Calculated properties

According to RPBE, hexagonal HfB2 (No. 191) (AlB2 structure, under uniaxial tensile stress along [0001]) has a Cauchy stress at 15% tensile strain of 40.7 GPa, a Cauchy stress at 17.5% tensile strain of 44.4 GPa, a Cauchy stress at 20% tensile strain of 47.2 GPa, a Cauchy stress at 22.5% tensile strain of 49.6 GPa, a Cauchy stress at 25% tensile strain of 51.4 GPa and a Cauchy stress at 27.5% tensile strain of 52.5 GPa.
At the DFT-r2SCAN level, the recoil ejection of AlF from the surface of fluorinated α-Al2O3(0001), with 15.3 bridging F per nm², then modified (O replaced by 2 F: 2.9 per nm²) (center-of-mass impulse on AlF along the outward normal, with its Al atom 1.35 Å below the highest atom and 5 Al-F bonds to the substrate, cell area 1.37 nm², T = 0 K) (remark: not checked against measurements) shows an energy to remove a neutral AlF fragment to infinity without any relaxation of 13.89 eV.